Computed values

| formula | space group | case | theory | remark | result |
|---|---|---|---|---|---|
| monoclinic hafnium dioxide | P21/c | S_O–Li_i complex, charge +1, on the O site with 3 Hf at 2.04 to 2.14 Å, atom: Hf with 6 O at 2.03 to 2.41 Å, 1 S at 2.37 Å and 1 Li at 2.49 Å, 2.4 Å from the defect | DFT (r2SCAN) | - | ground-state q_Bader(Hf) 2.50 e; Hf Bader charge variation ΔQ with respect to the perfect lattice -0.15 e |
| hafnon (hafnium orthosilicate) | - | Al_Si–V_O complex, charge +1, atom: Hf with 7 O at 2.00 to 2.26 Å, 2.3 Å from the defect | DFT (r2SCAN) | - | ground-state q_Bader(Hf) 2.70 e; Hf Bader charge variation ΔQ with respect to the perfect lattice -0.04 e |
| Nb4N3 | I4/mmm | vacancy-mediated migration of hafnium, replacing niobium, with a niobium-site vacancy as its partner | DFT (r2SCAN) | - | q_Bader(Hf) at the transition state 1.54 e; transition-state hafnium magnetic moment 0 Bohr magnetons; defect relaxation volume in the saddle-point configuration 0.3 Å3; closest Hf-N contact in the saddle-point configuration 2.15 Å |
| clean Al(111) surface | - | Hf atom (bonded to 4 N, and to 2 Al of the surface) of intact adsorbed Hf(NEtMe)4, 0.69 nm⁻² coverage | r2SCAN on r2SCAN+rVV10 geometries | - | Bader atomic charge q(Hf) in the electronic ground state 2.17 e; final-state partial charge on Hf from Bader analysis, including the charge of the core hole 1.79 e; increase in the adsorbate's Bader electron population with the core hole (an overestimate of the charge transfer) 1.10 |
| an extra Hf atom in amorphous W50Si20N30 | - | relaxed from the largest voids, mean over sites | DFT (r2SCAN) | a learned potential made the glass | net atomic charge of Hf at its resting site from Bader analysis 1.84 e; Bader volume of Hf at rest 11.9 Å3; local magnetic moment of Hf in the relaxed position 0 Bohr magnetons; dNN of Hf at its relaxed site 2.12 Å |
| RhSi | Pnma | Hf migration by the vacancy mechanism, on Rh's site, paired with a vacancy of Rh, axes b < a < c | DFT (r2SCAN) | - | q_Bader(Hf) at the transition state 1.61 e; transition-state hafnium magnetic moment 0 Bohr magnetons; defect relaxation volume in the saddle-point configuration 8.8 Å3; closest Hf-Si contact in the saddle-point configuration 2.59 Å; closest Hf-Rh contact in the saddle-point configuration 2.79 Å |
| clean Ru(0001) surface | - | Hf atom (bonded to 4 N, and to 2 Ru of the surface) of intact adsorbed Hf(NEt2)4, 0.63 nm⁻² coverage | r2SCAN on r2SCAN+rVV10 geometries | - | Bader atomic charge q(Hf) in the electronic ground state 2.20 e; final-state partial charge on Hf from Bader analysis, including the charge of the core hole 1.99 e; increase in the adsorbate's Bader electron population with the core hole (an overestimate of the charge transfer) 0.97 |
| Hf adatom on free-standing 1L 1H-MoTe2 with one top-face Te atom exchanged for O | - | binding site reached from above the sheet | r2SCAN+rVV10 | the atom pulls one of the sheet's from its place | atoms-in-molecules (AIM) charge on Hf 1.75 e; Hirshfeld atomic spin moment, Hf 0.00 Bohr magnetons; total spin moment of the cell 0.0 Bohr magnetons; shortest Hf-O distance 1.86 Å; shortest Hf-Mo distance 2.73 Å; shortest Hf-Te distance 2.96 Å |
| Hf on Ti's site in amorphous TiSi | - | mean over sites | DFT (r2SCAN) | a learned potential made the glass | atoms-in-molecules (AIM) charge on Hf 1.22 e; Bader region volume of the Hf atom 14.8 Å3; magnetic moment of Hf 0 Bohr magnetons; minimum interatomic distance to Hf 2.65 Å |